Task: estimate the r2SCAN with semicore states result for an O atom (bonded to 2 In and 1 Ga at 1.81 to 2.14 Å) in amorphous InGaZnO₄ with a low mass density of 5.53 g cm⁻³ (pristine structure from quench run 1) (remark: such values missed their lab check; a learned potential made the glass).
Answer: quadrupole coupling C_Q of ¹⁷O 4.85 MHz